Compound	System	Theory	Remark	Result
gaseous Zr(NEt2)2	name: bis(diethylamido)zirconium	ωB97X-D3(BJ)	a ground state's spin is unsure	q_Hirshfeld(Zr) 0.25 e; Hirshfeld charge on each diethylamido ligand -0.13 e
gaseous ZrMeCl⁺	doublet, cation of: chloro(methyl)zirconium	ωB97X-D3(BJ)	-	q_Hirshfeld(Zr) 1.07 e; total Hirshfeld charge of the methyl group -0.02 e; q_Hirshfeld(Cl) -0.05 e; net Hirshfeld spin population at the Zr site 0.97; Hirshfeld spin population on CH₃ 0.02; net Hirshfeld spin population at the Cl site 0.01
gaseous Zr(NH2)(NMe2)2⁻	singlet, anion of: amidobis(dimethylamido)zirconium	ωB97X-D3(BJ)	-	q_Hirshfeld(Zr) 0.10 e; Hirshfeld charge of the amido ligand -0.34 e; Hirshfeld fragment charge of each dimethylamide ligand -0.38 e
gaseous ZrF4(PMe3)⁺	doublet, cation of: tetrafluoro(trimethylphosphine)zirconium	ωB97X-D3(BJ)	-	q_Hirshfeld(Zr) 1.03 e; min. signed Hirshfeld charge on one F atom -0.25 e; most positive F net atomic charge by Hirshfeld partitioning -0.24 e; Hirshfeld charge on the trimethylphosphine ligand 0.97 e; net Hirshfeld spin population at the Zr site 0.05; minimum Hirshfeld atomic spin population ρ_s(F) 0.00